[r2SCAN] m-HfO2, Rh incorporated on the Hf sublattice (Rh_{Hf}), overall spin moment 3 μB when the defect charge is +2, 2 μB when it is +1 (remark: the same atoms are lower as another defect; the spin is unsure; one charge would lose its carrier to a band; such energies were too low in their lab check): classical (Franck-Condon) emission energy for radiative electron capture at charge +2 = 4.17 eV
[r2SCAN+rVV10] wz-AlN with a cation-site Nd concentration of 25%, fully relaxed, single Al36Nd12N48 SQS, single domain: frozen-ion piezoelectric stress coefficient e33 = -0.62 C m⁻², internal-strain contribution to the piezoelectric constant e33 = 2.01 C m⁻², unrelaxed-ion elastic constant C33 = 380 GPa
[r2SCAN] InGaZnO4 in a low-density amorphous state at 4.75 g/cm³, O atom (bonded to 2 In and 1 Ga; 2.82 Å from the defect) at an O vacancy (charge 0; the missing O was bonded to 2 In and 1 Ga; nearest metals Ga at 1.4 Å, In at 1.7 Å, In at 2.3 Å, Ga at 3.3 Å and Zn at 3.8 Å) (remark: not checked against measurements; a learned potential made the glass; with the core hole its sign may differ): O 1s XPS binding energy shift (initial-state approximation) referenced to the mean of all O sites in the defect-free film = -0.08 eV, initial-state ΔBE(O 1s) vs. the same atom without the defect = 0.08 eV
[r2SCAN+rVV10] polar orthorhombic (Pca21) ZrO2 with Ce on 12.5% of the cation sites, with the dopants filling adjacent cation planes in turn, normal to the polar phase's c axis, stress-free, Zr28Ce4O64 cell, uniform polarization reversal with the polar and spacer layers swapping roles: average displacement of the anions with respect to the cations = 0.521 Å, average effective charge carried by an anion during switching = -1.96 e
[ωB97M-V//ωB97X-D3(BJ)] gaseous WH2Cl3⁻, anion of: trichlorodihydridotungsten: lowest-energy spin multiplicity = 3
[r2SCAN] the intrinsic stacking fault on (111) in a random zinc-blende Ga0.25In0.75As alloy, without segregation (remark: this method missed its lab check): areal fault energy = 31.7 mJ/m²
[DD-RSH-CAM] Ge, Ba at a substitutional site (Ba_{Ge}) (remark: an unsure finite-size correction; a charge may not be stable; not converged with the cell's size; spin-orbit coupling matters here, and is left out; this method missed its lab check): ε(-/2-) − E_v = 0.45 eV, E_c − ε(-/2-) = 0.26 eV
[r2SCAN-D4//ωB97X-D3(BJ)] the gas-phase dissociative ionization e⁻ + Rh(C5Me5)(C2H4) → Rh(C2H4) + C5Me5⁺ + 2 e⁻ (remark: not checked against measurements): thermochemical threshold E_th(0 K) = 9.88 eV
[RPBE//rev-vdW-DF2] formation of solid rhodium from RhH(CO)4(g) and 2 O2(g) with release of 4 CO2(g) and 1/2 H2(g) (remark: this method missed its lab check, putting depositions too far uphill): ZPE-uncorrected reaction energy (electronic energies only) = -10.04 eV, ΔG_rxn (200 °C, each gas at 1 bar) = -10.38 eV, ΔG_rxn (300 °C, each gas at 1 bar) = -10.47 eV, ΔG_rxn (400 °C, each gas at 1 bar) = -10.56 eV
[transition-state theory on ωB97M-V//r2SCAN+rVV10] methylated a-SiO2 slab modeling SiOCH, bearing 2.8 Si-CH3 groups and 1.4 OH groups per nm², reaction O-H* + Ru(EtCp)2 → O-Ru(EtCp)* + EtCpH (Ru(EtCp)2 = bis(ethylcyclopentadienyl)ruthenium) at a full inhibitor layer of bis(dimethylamino)dimethylsilane (bound by SiMe2(NMe2)2 + H* → SiC4H12N* + C2H7N; 0.7 per nm²), lateral cell area 1.45 nm², under 10 Pa of gas (remark: not checked against measurements; an unconfirmed saddle; one patch of a glass that a learned potential made; the slab may have a lower form; with estimated vibrations): log₁₀ of the net reaction rate per surface site (s⁻¹) at 150 °C, side reactions ignored = -24.0, log₁₀ of the net reaction rate per surface site (s⁻¹) at 250 °C, side reactions ignored = -19.3, log₁₀ of the net reaction rate per surface site (s⁻¹) at 350 °C, side reactions ignored = -16.4
[harmonic transition-state theory on optB88-vdW//rev-vdW-DF2] COOH(a) → CO(a) + OH(a) on the iridium (211) surface (remark: the same calculation in rev-vdW-DF2 missed its lab check on barriers): lg(k_fwd/s⁻¹) at 200 °C = 9.6, lg(k_fwd/s⁻¹) at 300 °C = 10.3, lg(k_fwd/s⁻¹) at 400 °C = 10.8, log10 k_b (s⁻¹ per site, unit coverages) at 300 °C = 0.0
[rev-vdW-DF2 on r2SCAN+rVV10 geometries] a-SiCN:H (21 at.% H, Si46N32C26H28), one CO molecule, deepest energy well in a single cell, centered 2.3 Å from the closest atom of the undisturbed matrix, with a closest contact of 2.40 Å between O and H (remark: not checked against measurements; the glass is a bond-switching model; bonds of the glass change; for the intact gas, which may also react with the glass; counted from a lower form of the glass): incorporation energy relative to the isolated gas species (negative if bound) = -0.32 eV